| Formula | Symmetry | Case | Theory | Remark | Result |
|---|---|---|---|---|---|
| CoTiSi | P31m | rhodium substitutional on silicon (RhSi) (next to 6 Co and 3 Ti), 1/9 substitution | HSEsol+SOC | - | density of states within about 0.4 eV of the Fermi level 0.373 states/eV per atom |
| (11-20)-oriented V2S3 surface | R-3c | 11.2 Å thick layer | r2SCAN | - | net moment 0.80 μB/atom |
| (11-20)-oriented Hf2Te3 surface | R-3 | 10.3 Å thick layer | r2SCAN | - | density of states within about 0.2 eV of the Fermi level 0.412 states/eV per atom |
| NaBaSrO6At | F-43m | - | LDA | - | hole mass (harmonic mean over directions) 1.376 m_e |
| Au3Ag5 | I-4m2 | - | EAM (force field) | - | elastic constant C44 52.26 GPa; Poisson's ratio (Hill average) 0.374; longitudinal speed of sound in a polycrystal 3.471 km/s; transverse speed of sound in a polycrystal 1.559 km/s; elastic Debye temperature 204.5 K |
| TiPd2 | I4/mmm | Sn substituting for Pd, 1 in 18 | r2SCAN+SOC | - | substitution energy -0.30 eV |
| Sr4CaTe5 | I4/mmm | - | HSE06 | - | computed band gap 2.43 eV |
| AlGa3PAs3 | P3m1 | sulfur substitutional on phosphorus (SP), 1/4 substitution | LDA | doubtful | net spin moment of the cell 0.000 μB; largest spin moment on one atom 0.000 μB |
| TiCsTeSe | Cc | - | HSE06 | - | energy of formation -1.27 eV/atom |
| Fe2MnSi | Fm-3m | lithium substitutional on iron (LiFe), 1/16 substitution | PBEsol | - | density of states within about 0.4 eV of the Fermi level 0.762 states/eV per atom; spin polarisation near the Fermi level 82.56 %; net spin moment of the cell 23 μB; largest spin moment on one atom 2.496 μB |
| (11-20)-oriented Al4Ni2RhIr surface | R-3m | 4.2 Å thick layer | vdW-DF2 | - | density of states within about 0.2 eV of the Fermi level 0.591 states/eV per atom |
| CuZnBa4H12 | Cmmm | - | r2SCAN | - | density of states within about 0.4 eV of the Fermi level 0.128 states/eV per atom |